Computed values

According to DFT (r2SCAN), the O_i–H_i pair in hexagonal lanthana (charge +1, at a 6-fold site of O, C1 symmetry, local vibrational mode: the highest of 4, mainly a stretch of O-H) (remark: the neighbours' giving way would lower it by roughly 3%) has an anharmonic fundamental wavenumber without mode coupling of 3273 cm^-1, an anharmonic wavenumber of the first overtone of 6271 cm^-1, an anharmonic fundamental frequency with H replaced by D of 2438 cm^-1, an anharmonic H/D frequency ratio of 1.343 and a relative frequency shift due to anharmonicity Δν_anh/ν_harm of -7.0 %.